With hybrid DFT (HSE06), we obtain for Sc on Hf's site near the interface of monoclinic HfO2(001) on amorphous SiO2 (1.1 Å into the monoclinic HfO2 from interface 2, at a site bonded to 7 O) (remark: one site in one model; a metastable level; involves a charge at which the stack's own anions bond to each other; this method missed its lab check) an E(+1/0) − Ev, m-HfO2 of 1.28 eV, a (+1/0) CTL below the CBM of m-HfO2 of 4.40 eV, a thermodynamic charge-state transition energy (+1/0) measured from the valence band top of amorphous SiO2 of 1.89 eV and a (+1/0) charge transition level below the CBM of amorphous SiO2 of 5.59 eV.

Calculations on antimony-doped α-Ga2O3 (R-3c), 6.25% Ga-site substitution, 2.6×10²¹ cm⁻³ (periodic array of neutral dopants, at the undoped r2SCAN lattice, no spin-orbit coupling) with TASK on r2SCAN geometries (remark: not checked against measurements) yield a VBM shift upon doping, with host-core alignment of -0.044 eV, a valence-band-edge spectral weight after doping of 94 % and a Sb-projected weight of the valence-band edge of 0.8 %.

With r2SCAN + harmonic transition-state theory, we obtain for an additional He atom in a-TiN (mean over cells, no tunneling) (remark: not checked against measurements; for H in metallic glasses such barriers are mostly above the measured ones; a learned potential made the glass; may be off by several orders of magnitude) a log10 diffusivity (m²/s, 25 °C) of -43.6, a log10 diffusivity (m²/s, 100 °C) of -36.2 and a log10 diffusivity (m²/s, 400 °C) of -23.1.

Calculations on Zn on Ga's site with added H near the interface of Al2O3 on GaN(0001) (3.4 Å into the GaN from interface 1, the Ga face, (0001), of GaN against Al2O3) with hybrid DFT (HSE06) (remark: one site in one model) yield a spin-only total magnetic moment of the supercell, charge state 0 of 0.00 Bohr magnetons.